Crystal	System	Method	Remark	Adsorption energy (negative if bound) [eV]
SiH2(NEt2)2 adsorbed on α-quartz SiO2(0001) with 9.7 geminal silanols per nm²	molecular adsorbate, areal density 0.70 nm⁻²	r2SCAN+rVV10	this method missed its lab check	-0.80
AlMe2Cl adsorbed on Si(111) with one F on each top Si atom	molecular adsorbate, areal density 0.87 nm⁻²	CCSD(T)-corrected RPA+rSE//r2SCAN+rVV10	not checked against measurements; an idealized termination; counts from the monomer, though the vapour can be largely dimers; at best metastable, as a reacted form is lower in r2SCAN+rVV10	-0.42
adsorption system of AlI3 on hydroxylated Al2O3(0001) (α phase), 15.3 bridging OH nm^-2	molecular adsorbate, areal density 0.73 nm⁻²	r2SCAN+rVV10	not checked against measurements; counts from the monomer, though the vapour can be largely dimers	-3.02
CF2 adsorbate on a hydroxylated monoclinic HfO2(-111) surface with terminal and bridging OH coverages of 2.3 and 2.3 per nm², respectively	molecular adsorbate, areal density 0.76 nm⁻²	RPBE-D3//r2SCAN+rVV10	not checked against measurements; at best metastable, as a reacted form is lower in r2SCAN+rVV10; a bond of the surface opens	-1.11